Computed values

Crystal  Symmetry  Case  Functional  Remark  Result
P21/c ZrO2 co-doped with 6.25% La and 6.25% Y on the cation sublattice, charge-compensated by vacancies on 3.12% of O sites  -  stress-free, one quasi-random Zr28La2Y2O62 cell  r2SCAN+rVV10  not checked against measurements  Hill bulk modulus 158 GPa; Hill shear modulus 81 GPa
amorphous indium gallium zinc oxide with an atomic ratio of In:Ga:Zn = 3:1:1  -  In atom (bonded to 6 O at 2.12 to 2.36 Å), defect-free, quenched sample 3  LAK on r2SCAN geometries  such values missed their lab check, which had only other elements; a learned potential made the glass  quadrupole coupling C_Q of ¹¹⁵In -209 MHz
an isolated pair of neutral Ga and Ag atoms  -  lowest electronic state found, the interaction energy over the bare nuclei's repulsion  scalar-relativistic r2SCAN  not checked against measurements  screening function (2.2 Å apart) -0.000175
2H-AlN  -  Ta interstitial, in the lowest form on its migration path  r²SCAN  the supercell may bias an open shell's anisotropy; not checked against measurements  lowest principal value of the elastic dipole (positive if it expands the crystal) (charge +2, Fermi level at the valence band top) 17.2 eV; middle principal value of the elastic dipole (positive if it expands the crystal) (charge +2, Fermi level at the valence band top) 20.7 eV; highest principal value of the elastic dipole (positive if it expands the crystal) (charge +2, Fermi level at the valence band top) 41.7 eV
hexagonal InN  -  As at the In position, charge +2, no free-carrier scattering, 1e20 defects/cm³, averaged over directions  HSE06 (partly with r2SCAN force constants) + T-matrix and Boltzmann transport  the same calculation in r2SCAN missed its lab check on dopants that give free carriers; the defect's scattering is probably a little low  lattice thermal conductivity at 200 K 104 W/(m K); lattice thermal conductivity at 400 K 52.8 W/(m K); lattice thermal conductivity at 600 K 36.2 W/(m K)
reaction Ru(chd)* → Ru* + chd* on Ru(0001) precovered with 1.9 C6H6 per nm²  -  1.59 nm² cell, chd: 1,3-cyclohexadiene  optB88-vdW//rev-vdW-DF2  the same calculation in rev-vdW-DF2 missed its lab check on clean surfaces' barriers; the saddle is mainly another motion than the bond's breaking  activation barrier from the adsorbed reactant 2.42 eV; reverse activation barrier from the separately adsorbed products 1.84 eV
MgO  Fm-3m  Se on O's site, neutral, 1e20 defects/cm³  HSE06 (partly with r2SCAN force constants) + T-matrix and Boltzmann transport  the same calculation in r2SCAN missed its lab check  lattice thermal conductivity at 300 K (with only the defect's mass change) 45.6 W/(m K); lattice thermal conductivity at 300 K (with only the defect's force-constant change) 39.5 W/(m K)
Σ5 (001) twist grain boundary in CsCl-type RuAl  -  -  LAK + Landauer transport  the same calculation in r2SCAN missed its lab check on pure metals' clean boundaries; a lower structure may exist  specific resistance 3.01 fΩ m²; mean electron reflection probability 79.1 %; Landauer conductance per area 0.2627 ×10¹⁵ S/m²
bare α-Al2O3(0001)  -  ordered monolayer of the alcohol C4H10O (R-OH → RO* + H*, R = butyl, H* on a surface anion)  optB88-vdW on rev-vdW-DF2 geometries  not checked against measurements; a small difference, which magnifies errors; at one density or more, protons moved, so the layer isn't quite the equation's product; at one density or more, a surface atom has sunk, which raises the work function, and another form may be as low  reaction energy per added molecule (on going from 2.56 to 3.41 per nm², negative if favourable) -2.0 eV; reaction energy per added molecule (on going from 3.41 to 5.11 per nm², negative if favourable) -1.9 eV
β-Si3N4  P63/m  Si on N's site next to a vacancy of N, charge -1, spin 1/2, on the N site with 3 Si at a mean 1.74 Å and the N site with 3 Si at a mean 1.74 Å, about C1 symmetry, nucleus: N with 3 Si at 1.71 to 1.76 Å, 1.76 Å from the atom with the most spin  PBEsol on HSE06 geometries  this charge is never the stable one  isotropic ¹⁴N hyperfine coupling a 5.70 MHz; axial ¹⁴N hyperfine coupling b (A∥ = a + 2b) 1.11 MHz; quadrupole coupling eQVzz/h of ¹⁴N -2.35 MHz; net spin on the atom (in its Voronoi cell) 0.024 electrons
InGaZnO4 (amorphous)  -  In atom (bonded to 5 O; to 6 O without the defect; 2.47 Å from the defect) at an O vacancy holding one H (charge -1; as H on metal; the missing O was bonded to 3 In and 1 Zn; nearest metals Zn at 1.6 Å, In at 2.0 Å, In at 2.3 Å, In at 2.5 Å and Ga at 3.6 Å)  r²SCAN  such values missed their lab check, which had only other elements; a learned potential made the glass; metals trap two of the electrons, and in HSE06 such forms are almost never as stable as charge +1  quadrupole coupling C_Q of ¹¹⁵In -211 MHz; field-gradient asymmetry η 0.35
antipolar HfO2 (orthorhombic, Pbca, No. 61) with cation-site occupancies of 6.25% Gd and 3.12% Ti and a compensating O-site vacancy fraction of 1.56%  -  stress-free, one quasi-random Hf29Gd2TiO63 cell  LDA  not checked against measurements  shortest edge of the pseudocubic cell 4.981 Å; middle edge of the pseudocubic cell 5.008 Å; longest edge of the pseudocubic cell 5.189 Å
gas-phase protolysis Rh(CH2CHCH2)3 + HN(CH3)2 → Rh(CH2CHCH2)2(N(CH3)2) + CH3CHCH2  -  -  PW6B95-D3(BJ)//ωB97X-D3(BJ)  the same calculation in ωB97M-V missed its lab check on transition metals' reaction enthalpies  reaction enthalpy at 298 K 72.1 kJ/mol
gas-phase dissociative ionization e⁻ + RhCp(CO)(OH2) → Rh(CO)(OH2) + Cp⁺ + 2 e⁻  -  -  ωB97M-V//ωB97X-D3(BJ)  not checked against measurements  thermochemical threshold energy at 0 K 11.10 eV
ZrSiO4  I41/amd  vacancy of Zr, charge -3, spin 1/2, about Cs symmetry, nucleus: Zr with 8 O at 2.13 to 2.28 Å, 4.59 Å from the atom with the most spin  r2SCAN on HSE06 geometries  this charge is never the stable one; the state is in doubt; the isotropic part is numerically unsure by about 3 MHz; the isotropic part lacks core polarization; in a test radical the isotropic part was over 25% off the all-electron value  isotropic ⁹¹Zr hyperfine coupling a 0.82 MHz
dissociation of WOBr into WO and Br in the gas phase  -  -  B2GP-PLYP-D3(BJ)//ωB97X-D3(BJ)  not checked against measurements; a ground state's spin is unsure  bond dissociation energy at 0 K 3.88 eV